First-principles data

Ru(0001) (clean surface), reaction HfCp(NMe2)3 → Hf(C5H5)(NMe2)2* + NMe2* (HfCp(NMe2)3 = (cyclopentadienyl)tris(dimethylamido)hafnium) at a full inhibitor layer of aniline (bound by aniline → C6H6N* + ½ H2; 1.9 per nm²), 1.57 nm² supercell | r2SCAN+rVV10 (remark: not checked against measurements) | reaction energy (from the separated reactants to the adsorbed products) -0.69 eV
the gas-phase reaction YCp3(SMe2) → YCp3 + Me2S | PBE0-D3(BJ) | Y-S distance to the leaving ligand in the reactant 2.901 Å | total Wiberg-Mayer bond order to the leaving ligand 0.38 | relaxed force constant of the bond that breaks 45 N/m | Bader charge on the leaving ligand in the reactant 0.04 e | electronic dissociation energy to unrelaxed fragments 85 kJ/mol
SnAuCa [Imm2, no. 44], r2SCAN-optimized geometry with lattice parameters a < b < c | DFT (r2SCAN) | ballistic conductance per area (across the (111) plane) 0.282 ×10¹⁵ S/m²
beta-trisilicon tetranitride, Oᵢ–Oᵢ center, q = -2, 3-fold coordinated N site, host N–Si bond lengths 1.73–1.74 Å | DFT (r2SCAN) (remark: such values missed their lab check) | initial-state N 1s binding-energy shift from the perfect crystal (one atom 1.4 Å from the defect's centre) -1.27 eV | initial-state Si 2p binding-energy shift from the perfect crystal (one atom 1.7 Å from the defect's centre, the lower in value of 2 sorts there) -1.96 eV | initial-state Si 2p binding-energy shift from the perfect crystal (one atom 1.7 Å from the defect's centre, the higher in value of 2 sorts there) -1.15 eV | initial-state Si 2p binding-energy shift from the perfect crystal (one atom 1.8 Å from the defect's centre) -0.99 eV | initial-state N 1s binding-energy shift from the perfect crystal (one atom 2.9 Å from the defect's centre, the 3rd highest in value of 3 sorts there) -1.28 eV | initial-state N 1s binding-energy shift from the perfect crystal (one atom 2.9 Å from the defect's centre, the 2nd highest in value of 3 sorts there) -1.19 eV
(Cp)* → CHCHCHCHCH* step on the Co(0001) surface | rev-vdW-DF2 | C-C distance in the transition state (breaking bond) 2.02 Å | magnitude of the transition state's imaginary frequency (rigid slab) 401 cm-1 | net Bader charge on the adsorbate in the transition state -0.78 e | zero-point correction to the forward barrier -0.09 eV
the gas-phase dissociative electron attachment e⁻ + CF3Br → CF2Br⁻ + F | B2GP-PLYP-D3(BJ)//ωB97X-D3(BJ) (remark: not checked against measurements) | thermochemical threshold energy at 0 K 2.89 eV
In on Ta's site in amorphous Ta36Si14N50, mean over sites | DFT (r2SCAN) (remark: a learned potential made the glass) | Bader charge of In 1.01 e | Bader volume of In 14.0 Å³ | magnetic moment of In 0.0 μB | distance from In to its nearest atom 2.21 Å
Nb in place of one Si atom 3.0 Å below the Co/Si-terminated CoSi(100) surface | rev-vdW-DF2 (remark: this method missed its lab check on pure metals) | segregation energy (from the like site 4.4 Å deep, negative if this site is favored) -0.08 eV
reaction 2 PtCl2(CO)2(g) + 4 Si2Cl6(g) → Pt2Si(s) + 7 SiCl4(g) + 4 CO(g) | ωB97M-V with measured sublimation enthalpies and rev-vdW-DF2's formation energy of the solid (remark: this method missed its lab check) | reaction enthalpy at 298 K -6.12 eV
H₃O⁺-mediated Sc–N bond hydrolysis in Sc(OH)₂(H₂O)–NHSc(OH)₂(H₂O) (ScN cluster model) in aqueous solution, 1 M etchant, +3 explicit H2O, hydrolytic cleavage | LC-ωPBE-D3(BJ)/SMD//B3LYP-D4 (remark: this method missed its lab check; the change with temperature is unreliable; the metal has fewer neighbors than in many solids, so may react far more easily than its film; the metal may hold too few waters; ωB97M-V's barriers on metals are below measured ones; forms with a further bridge, which can be much lower, were left out) | log10 of the Eyring rate per bond in s⁻¹ (80 °C, 1 mol/L of etchant) 3.8 | log10 of the Eyring rate per bond in s⁻¹ (160 °C, 1 mol/L of etchant) 5.2
monoclinic-phase WO₃(001) with no adsorbates, reaction SiMe3(NMe2) → SiMe3* + NMe2* (dissociative adsorption), 1.08 nm² surface cell | RPBE//r2SCAN+rVV10 (remark: not checked against measurements; a structure isn't fully relaxed) | reaction energy (from the separated reactants to the product) 1.45 eV
isolated neutral C atom, lowest-energy state found with spin polarization allowed | scalar-relativistic r2SCAN | net number of unpaired spins 2 | highest occupied orbital energy -6.57 eV